Simulation summary

compound & symmetry & case & method & remark & result \\
\hline
ZrO2 & Pca21 & Sc on Zr's site & DD-RSH-CAM & this method missed its lab check & upper limit of the stable charge-state range 1 e; minimum stable charge state -1 e \\
rutile stannic oxide & - & magnesium at an interstitial site (Mg_{i}) & hybrid DFT (HSE06) & a further charge may be stable; a lower state may be missing; this method missed its lab check & upper limit of the stable charge-state range 2 e; minimum stable charge state 0.00 e \\
cubic Cu2O (copper(I) oxide) & Pn-3m & substitutional barium impurity at the copper site (Ba_{Cu}) & DD-RSH-CAM & a further charge may be stable; this method missed its lab check & upper limit of the stable charge-state range 1 e; minimum stable charge state 0.00 e \\
3C-silicon carbide & F-43m & nickel at an interstitial site (Ni_{i}) & hybrid DFT (HSE06) & a lower state may be missing; a further charge may be stable; this method missed its lab check & upper limit of the stable charge-state range 1 e; minimum stable charge state 0.00 e \\
Si2ON2 & Cmc21 & P on O's site & r2SCAN with HSE06 band edges & the carriers may be the host's own; a charge may not be stable; this method missed its lab check & upper limit of the stable charge-state range 3 e \\
gamma-indium monoselenide & - & silicon at an interstitial site (Si_{i}) & hybrid DFT (HSE06) & a lower state may be missing; this method missed its lab check & upper limit of the stable charge-state range 2 e; minimum stable charge state 0.00 e \\
zinc-blende GeSi & F-43m & La on Si's site & hybrid DFT (HSE06) & not checked against measurements & upper limit of the stable charge-state range 1 e; minimum stable charge state -1 e \\
hexagonal molybdenum ditelluride & - & substitutional bismuth impurity at the tellurium site (Bi_{Te}) & DD-RSH-CAM & this method missed its lab check & upper limit of the stable charge-state range 0.00 e; minimum stable charge state -1 e \\
GeSi3 & P-4m2 & I on Ge's site, an ordered alloy & hybrid DFT (HSE06) & a charge may not be stable; this method missed its lab check & upper limit of the stable charge-state range 2 e \\
InP (indium(III) phosphide) & - & substitutional bismuth impurity at the phosphorus site (Bi_{P}) & hybrid DFT (HSE06) & a charge may not be stable & upper limit of the stable charge-state range 1 e; minimum stable charge state 0.00 e \\
hexagonal cadmium sulphide & - & substitutional aluminum impurity at the cadmium site (Al_{Cd}) & DD-RSH-CAM & this method missed its lab check & upper limit of the stable charge-state range 1 e; minimum stable charge state 0.00 e \\
wurtzite AlN & P63mc & interstitial Zn & r2SCAN with HSE06 band edges & a lower state may be missing & upper limit of the stable charge-state range 2 e; minimum stable charge state 0.00 e \\
triclinic ordered Hf0.5Zr0.5O2 & P-1 & boron at an interstitial site (B_{i}), an ordered alloy & DD-RSH-CAM & a lower state may be missing; this method missed its lab check & upper limit of the stable charge-state range 3 e; minimum stable charge state -1 e \\
α-gallium(III) oxide & - & hydrogen at an interstitial site (H_{i}) & DD-RSH-CAM & this method missed its lab check & upper limit of the stable charge-state range 1 e; minimum stable charge state 0.00 e \\
zinc-blende AlAs & F-43m & interstitial Ni & hybrid DFT (HSE06) & a lower state may be missing; this method missed its lab check & upper limit of the stable charge-state range 1 e; minimum stable charge state 0.00 e \\
monoclinic As2Se3 (arsenic selenide) & C2/m & boron at an interstitial site (B_{i}) & DD-RSH-CAM & a charge may not be stable; a lower state may be missing; this method missed its lab check & upper limit of the stable charge-state range 3 e; minimum stable charge state -3 e \\
2H-MoSe2 & P63/mmc & interstitial H & DD-RSH-CAM & not checked against measurements & upper limit of the stable charge-state range 1 e \\
GaN (gallium(III) nitride) & - & copper at an interstitial site (Cu_{i}) & DD-RSH-CAM & a lower state may be missing; this method missed its lab check & upper limit of the stable charge-state range 2 e; minimum stable charge state 0.00 e \\
Al7BN8 & Cm & Zn on Al's site, an ordered alloy, on the 4b site with 4 N neighbours at a mean 1.90 Å & r2SCAN with HSE06 band edges & a charge may not be stable; a further charge may be stable; this method missed its lab check & upper limit of the stable charge-state range 3 e \\
cubic ordered In0.75Al0.25As & P-43m & copper at an interstitial site (Cu_{i}), an ordered alloy & hybrid DFT (HSE06) & a lower state may be missing; this method missed its lab check & upper limit of the stable charge-state range 1 e; minimum stable charge state 0.00 e \\
alpha-tellurium dioxide & - & substitutional fluorine impurity at the oxygen site (F_{O}) & r2SCAN with HSE06 band edges & this method missed its lab check & upper limit of the stable charge-state range 1 e; minimum stable charge state -1 e \\
A-lanthana & - & silicon at an interstitial site (Si_{i}) & DD-RSH-CAM & a further charge may be stable; a lower state may be missing; this method missed its lab check & upper limit of the stable charge-state range 4 e; minimum stable charge state 0.00 e \\
cubic Sc2O3 & Ia-3 & interstitial Na & hybrid DFT (HSE06) & a lower state may be missing; the carriers may be the host's own; a further charge may be stable; this method missed its lab check & upper limit of the stable charge-state range 1 e; minimum stable charge state 0.00 e \\
HfO2 & Pca21 & K on Hf's site & DD-RSH-CAM & - & upper limit of the stable charge-state range 3 e; minimum stable charge state -3 e \\
GaSb (gallium antimonide) & - & substitutional iron impurity at the gallium site (Fe_{Ga}) & r2SCAN+rVV10 with HSE06 band edges & this method missed its lab check & upper limit of the stable charge-state range 0.00 e; minimum stable charge state -1 e \\
cubic boron nitride & - & carbon at an interstitial site (C_{i}) & hybrid DFT (HSE06) & a lower state may be missing; this method missed its lab check & upper limit of the stable charge-state range 2 e; minimum stable charge state -2 e \\
rutile germania & P42/mnm & nitrogen at an interstitial site (N_{i}) & r2SCAN with HSE06 band edges & a lower state may be missing & upper limit of the stable charge-state range 1 e; minimum stable charge state -1 e \\
α-SnO & P4/nmm & interstitial As & DD-RSH-CAM & a lower state may be missing; this method missed its lab check & upper limit of the stable charge-state range 0.00 e; minimum stable charge state -1 e \\
GaAl7N8 & Cm & Pt on Al's site, an ordered alloy, on the 2a site with 4 N neighbours at a mean 1.90 Å & r2SCAN with HSE06 band edges & a charge may not be stable & upper limit of the stable charge-state range 3 e \\
Y3Al5O12 garnet & - & zinc at an interstitial site (Zn_{i}) & r2SCAN with HSE06 band edges & a further charge may be stable; a lower state may be missing & upper limit of the stable charge-state range 2 e; minimum stable charge state 0.00 e \\
rhombohedral ZnInGaO4 (indium gallium zinc oxide) & R3m & substitutional magnesium impurity at the gallium site (Mg_{Ga}) & r2SCAN with HSE06 band edges & a further charge may be stable; this method missed its lab check & upper limit of the stable charge-state range 0.00 e; minimum stable charge state -1 e \\
ferroelectric LiTaO3 & R3c & interstitial W & DD-RSH-CAM & a lower state may be missing; a further charge may be stable; the guest may have taken a host atom's site; this method missed its lab check & upper limit of the stable charge-state range 6 e \\